First-principles data

compound	theory	W–C distance in the transition state, breaking bond [Å]	imaginary frequency of the transition state (magnitude, rigid slab) [cm-1]	net adsorbate charge at the transition state from Bader analysis [e]	ΔE_ZPE‡ for the forward reaction [eV]
reaction WO(Cp)* → WO* + (Cp)* on W(110)	rev-vdW-DF2	2.71	26	-1.96	-0.14